Crystal, Space group, System, Method, N(E) within ~0.2 eV of E_F [states/eV per atom]
tetragonal NiCu2Si, I-4m2, "(100) surface plane, 7.2 Å film", DFT (PBEsol), 0.437